Simulation summary

1. titanium orthosilicate (Pmn2_1): MACE-MPA-0 (machine-learned potential) lowest optical-branch frequency at the BZ center (negative for an imaginary mode) 122.6 cm^-1
2. hcp lithium: DFT-PBEsol lowest optical-branch frequency at the BZ center (negative for an imaginary mode) 126.2 cm^-1
3. HfNbN2 (hafnium niobium nitride) (P-6m2): DFT-PBE lowest optical-branch frequency at the BZ center (negative for an imaginary mode) 131.4 cm^-1
4. CsGaF4 (cesium gallium fluoride) (I-4m2): DFT-PBEsol lowest optical-branch frequency at the BZ center (negative for an imaginary mode) -66.17 cm^-1
5. Ta2Nb2WB5 (R-3m): PET-OMat-S (machine-learned potential) lowest optical-branch frequency at the BZ center (negative for an imaginary mode) 96.11 cm^-1
6. cubic strontium stannate (Pm-3m): DFT-PBE lowest optical-branch frequency at the BZ center (negative for an imaginary mode) 56.55 cm^-1
7. YSc2Ga2N5 (I4mm): PET-MAD-S 1.6 (machine-learned potential) lowest optical-branch frequency at the BZ center (negative for an imaginary mode) -145.9 cm^-1
8. HfWZr2Si4 (Pm): PET-OMat-S (machine-learned potential) lowest optical-branch frequency at the BZ center (negative for an imaginary mode) 107.4 cm^-1
9. YScAl2O6 (I-42m): DFT (r2SCAN) lowest optical-branch frequency at the BZ center (negative for an imaginary mode) -238.7 cm^-1
10. spinel MnNi2O4: SevenNet-l3i5 (machine-learned potential) (remark: not the ground state) lowest optical-branch frequency at the BZ center (negative for an imaginary mode) 130.4 cm^-1
11. willemite-II Si3N4 (I-43d), -1.5% biaxial strain in the (111) plane: DFT-PBE lowest optical-branch frequency at the BZ center (negative for an imaginary mode) 273.7 cm^-1, average electronic part of the relative permittivity 4.654, directionally averaged long-wavelength refractive index 2.157, birefringence Δn (ne − no) 0.020 [experiment: unstrained Si3N4 (phase not stated): electronic permittivity 4; unstrained Si3N4 (α, P31c): refractive index 2.1 (single crystal)]
12. ZnAl2SnO6 (zinc aluminum tin oxide) (P-3m1): SevenNet-l3i5+D3(BJ) (machine-learned potential) lowest optical-branch frequency at the BZ center (negative for an imaginary mode) 60.21 cm^-1